Calculated properties

We ran DFT (r2SCAN) on an O atom (of a hydroxyl; neighbours In at 2.14 Å (which has 5 O), In at 2.16 Å (5 O), Zn at 2.26 Å (5 O); H at 0.984 Å; 0.98 Å from the defect) at interstitial H (charge +1; as a hydroxyl; nearest metals In at 2.6 Å, Zn at 2.6 Å, Ga at 2.7 Å, In at 2.8 Å and Zn at 2.8 Å) in low-density a-InGaZnO4 (ρ = 5.24 g/cm³) (remark: not checked against measurements; a learned potential made the glass; without the cell's charged background, about 0.2 eV higher per unit of positive charge; with the core hole its sign may differ) and found that its initial-state contribution to the O 1s binding energy shift from the average over O atoms in the defect-free film is 1.19 eV and its O 1s BE shift (initial state only, same atom, defective minus pristine) is 1.66 eV.